SiO2 on diamond(111), model's 36 C atoms bonded to three C and one O in the diamond in a stack; PBEsol on HSE06 geometries (remark: atoms' shifts narrowly missed their lab check; one small model of the interface); mean initial-state C 1s binding-energy shift (relative to the mean line inside the diamond): 1.07 eV; lowest initial-state C 1s binding-energy shift (relative to the mean line inside the diamond): 0.82 eV; highest initial-state C 1s binding-energy shift (relative to the mean line inside the diamond): 1.23 eV
SiO2 on the {0001} faces of 4H-SiC (structural model 3), model's 7 C atoms bonded to three Si and one H in the 4H-SiC in a stack; PBEsol on HSE06 geometries (remark: atoms' shifts narrowly missed their lab check; one small model of the interface); mean initial-state C 1s binding-energy shift (relative to the mean line inside the 4H-SiC): -0.15 eV; lowest initial-state C 1s binding-energy shift (relative to the mean line inside the 4H-SiC): -0.41 eV; highest initial-state C 1s binding-energy shift (relative to the mean line inside the 4H-SiC): 0.17 eV